First-principles data

formula, symmetry, case, expt., functional, ΔHf [eV/atom]
Y5Ni10Cu2, Imm2, -, -, r2SCAN, -0.29
NiMgGeO4, Imma, -, -, r²SCAN+U, -2.13
CdGaPS, R3m, -, -, HSE06+D3, -0.59
ordered OsGe0.25Si0.75, R-3m, -, -, r2SCAN, -0.20
NbOCl2, C2, -, formation enthalpy -185.1 kcal/mol (298 K), r²SCAN+D4, -2.12
CdSnAs4, Pnma, -, -, r²SCAN+rVV10, 0.04
Sc3Hf4N8, R-3m, -, -, r2SCAN, -1.97
ZnTe, F-43m, -, "formation enthalpy -120.5 kJ/mol (zincblende, 298 K)", HSE06+D3, -0.53
LiGdHg2Cd12S16, Cm, -, -, r²SCAN+rVV10, -0.84
TcIn14MgO24, P1, -, -, r2SCAN, -1.88
Ga30Th10La2Cs5, P6/mmm, -, -, r²SCAN+rVV10, -0.57
ZnSb2O4, Pbcn, -, -, r²SCAN+rVV10, -1.47
ZrYGe2, Pmn2_1, -, -, r²SCAN+rVV10, -0.93
Ag15Ba16Sb15NH, Amm2, -, -, HSEsol, -0.88
NbTeSeI2, C2/m, -, -, r²SCAN+D4, -0.59
CsLa3Ni8Ge8, P2/c, -, -, r2SCAN, -0.57
Y2Sc2O6H2Se, R-3m, -, -, vdW-DF-cx, -2.85
Bi3Pt2, R-3, -, -, r2SCAN, -0.25
Nb3Mg2N5, C2/m, -, -, r2SCAN, -1.26
Cu3La3P4, C2/m, non-spin-polarized, -, r2SCAN, -1.12
Mg3CaTe4, P-3m1, -, -, r²SCAN+rVV10, -1.13
Sb3AsN26, P-1, -, -, r²SCAN+rVV10, 0.60
PdBa2O3, Immm, -, -, r2SCAN, -2.20
CaN7, Fmmm, -, -, r2SCAN, -0.16
CsLa3SnTe3, P21/m, -, -, r²SCAN+rVV10, -1.58
TiVCN, R3m, -, -, r2SCAN, -1.19
Mn2AsTe, Pna2_1, -, -, r2SCAN, -0.32
AlHg2Mg2LiS6, P1, -, -, r²SCAN+rVV10, -1.08
AuMo2N, R-3m, -, -, r2SCAN, -0.18
Ir4Ag3O14, R-3m, -, -, r2SCAN, -0.55
TeSeO4, P2_1, -, -, r²SCAN+rVV10, -0.94
SnSb, Cmcm, -, -, r²SCAN+rVV10, 0.06